r²SCAN predicts that tetragonal Ge$_2$Si$_3$ (I4$_1$) has a cell length a of 8.739 Å and a lattice parameter c of 5.528 Å. r2SCAN+D3(BJ) gives In$_{\mathrm{Bi}}$ in rhombohedral Pt$_2$BiSe$_3$ (R$\bar{3}$m) (1 in 4) a cell length a of 7.401 Å, a lattice parameter c of 17.17 Å, an average distance from the impurity site to the 3 nearest atoms of 2.906 Å and a volumetric strain based on volume per atom of -1.077 %. GGA-PBEsol gives rhombohedral Ca$_2$RuCuO$_6$ (R3) a cell length a of 5.449 Å, a lattice parameter c of 13.09 Å, a mass per unit volume of 5.045 g/cc, a ⟨d$_{NN}$⟩ of 1.997 Å and an average distance between Ca and its 6 nearest neighbours of 2.370 Å. r²SCAN gives Fe$_{\mathrm{Pt}}$ (site 3 of 3) in tetragonal NbV$_4$Pt$_5$ (P4/mmm) (10% Fe) a cell length a of 2.706 Å, a lattice parameter c of 19.40 Å, an average distance from the impurity site to the 12 nearest atoms of 2.645 Å and a volumetric strain based on volume per atom of -1.574 %. r2SCAN+D3(BJ) gives Sn$_{\mathrm{Sb}}$ (site 2 of 2) in monoclinic SbS$_2$ (C2/m) (1 in 12) a cell length a of 15.35 Å, a cell length b of 3.901 Å, a lattice parameter c of 11.60 Å, an average distance from the impurity site to the 5 nearest atoms of 2.706 Å and a volumetric strain based on volume per atom of -0.562 %. r2SCAN+rVV10 predicts that monoclinic Mo$_2$SeTe$_3$ (P2/m) has a cell length a of 6.022 Å, a cell length b of 3.481 Å and a lattice parameter c of 13.98 Å. r²SCAN gives Rb2HfF6 (P-3m1) a cell length a of 6.084 Å, a lattice parameter c of 4.756 Å, a mass per unit volume of 5.048 g/cc, a ⟨d$_{NN}$⟩ of 2.192 Å and a closest atom–atom distance of 1.994 Å. When it is measured, a = 6.14, c = 4.82 Å (hexagonal, powder, X-ray diffraction card). HSE predicts that W$_{\mathrm{Ta}}$ in trigonal barium calcium tantalate (Ba$_3$CaTa$_2$O$_9$) (P$\bar{3}$m1) (1 in 6) has a cell length a of 5.904 Å, a lattice parameter c of 7.265 Å, an average distance from the impurity site to the 6 nearest atoms of 1.989 Å and a volumetric strain based on volume per atom of -0.332 %.